First-principles data

formula	symmetry	experimental value	method	remark	result
triclinic NbCsSeS2	P-1	-	HSE06	-	calculated band gap 0.30 eV
monoclinic ZnGe2F6	C2/c	-	r2SCAN+rVV10	-	energy above hull 120 meV/atom; cohesive energy 3.95 eV/atom; density 3.54 g/cm³
triclinic CuC10N2H8I2Cl2	P-1	-	r2SCAN+rVV10	-	sizes of spin moments (with spin-orbit coupling, Cu) 0.59 μB
monoclinic In2Na2Se3S	C2	-	r2SCAN+rVV10	-	electron effective mass 0.26 electron masses
tetragonal In4Ba	I4/mmm	-	r²SCAN	-	electrons per atom (filled shells, Ba 5p) 6.0; band centre from the Fermi level (filled shells, Ba 5p) -14.39 eV; electrons per atom (filled shells, In 5s) 1.1; band centre from the Fermi level (filled shells, In 5s) -5.75 eV; electrons per atom (filled shells, In 5p) 2.2; band centre from the Fermi level (filled shells, In 5p) -2.92 eV
K3LuSb2O6	P-3m1	-	r²SCAN	-	distance to the next valence band 0.67 eV
2H AlCu3 martensite	-	AlCu3 (phase not stated): formation enthalpy -16.8 kcal/mol (298 K)	r²SCAN	-	formation energy -0.20 eV per atom
CdSe6Br2	C2/m	-	r2SCAN+rVV10	-	electron effective mass 0.64 electron masses
cubic double perovskite FeCoLa2O6	-	-	r2SCAN+U	-	mean spins with what they induce (Fe) 5 μB
cubic SnGaAu	F-43m	-	r²SCAN	-	unscreened plasma energy of free electrons 7.00 eV; lowest plasmon 13.51 eV; plasmonic quality −ε1/ε2 at 633 nm 0.54; sunlight absorbed by an opaque piece 27 %; daylight through a 10 nm film 13 %; mean interband ε2 from 800 to 2500 nm 33
LiEr2(SO4)2F3	Pbcn	-	r²SCAN	4f levels left out	energy above hull 0.0 meV/atom; density 5.26 g/cm³
Zr6RhN	P-1	-	r²SCAN	-	volume 19.4 Å³ per atom
tetragonal Ga2Cu2PdNiZr2	P-4m2	-	r²SCAN	-	interband ε2 (3 eV) 14; interband ε2 (5 eV) 12
cubic InMoNb6	Pm-3	-	r²SCAN	-	formation energy -0.06 eV per atom
C16H14CuO6	P21/c	-	r2SCAN+rVV10	-	elastic constant (C46) -2.1 GPa
triclinic Ga2In5Mg2	P-1	-	r²SCAN	-	interband ε2 (0.5 eV) 175; interband ε2 (0.75 eV) 106; interband ε2 (1 eV) 69; interband ε2 (1.25 eV) 47; interband ε2 (1.5 eV) 35; interband ε2 (2 eV) 20
C10H12CoN6O6	C2/c	-	r2SCAN+rVV10 shifted to the HSE06 gap	-	refractive index at long wavelengths 1.79; electronic permittivity 3.19; refractive index at 589 nm 1.85; birefringence at long wavelengths 0.213; birefringence at 589 nm 0.262; Abbe number 14
monoclinic UIn3Sc2Te6	C2/m	-	r2SCAN+rVV10	-	states at the Fermi level per eV per atom of its element (Te 5p) 0.007
La3Pd4As4	Immm	-	r²SCAN	-	mean interband ε2 from 800 to 2500 nm 24
rhombohedral La4P3	R-3m	-	r2SCAN+rVV10	-	interband ε2 (3 eV) 8.7; interband ε2 (5 eV) 6.3
cubic AuNiSb	F-43m	-	r²SCAN	-	shear modulus 20.0 GPa; Young's modulus 57.0 GPa; Poisson ratio 0.42; density 11.4 g/cm³; hydrostatic bulk modulus 122 GPa; universal anisotropy index 0.04
orthorhombic SnZnP14	Pnma	-	r2SCAN shifted to the HSE06 gap	-	refractive index at 589 nm (along a) 3.42; refractive index at 589 nm (along b) 3.92; refractive index at 589 nm (along c) 3.73
tetragonal ZrHf2Si2	P4/mbm	-	r²SCAN	-	unscreened plasma energy of free electrons 3.73 eV; least unscreened plasma energy over polarisations 3.52 eV; lowest plasmon 18.23 eV; sunlight absorbed by an opaque piece 47 %; daylight through a 10 nm film 26 %; width of hyperbolic range 0.00 eV
CsKPoO3	P-3m1	-	r²SCAN	-	mean Bader basin volume (Cs) 35.1 Å³; mean Bader basin volume (K) 19.7 Å³; mean Bader basin volume (Po) 27.1 Å³; mean Bader basin volume (O) 19.3 Å³